Within DFT (LDA), ordered TaAs0.5P0.5 (space group Imm2, no. 44) (Imm2 order with 50% unlike pairs) (remark: doubtful: it includes the strain energy of another functional's geometry) is found to have an energy difference ΔE with respect to the Imm2 arrangement having 17% dissimilar-atom pairs of -2.928 meV per atom.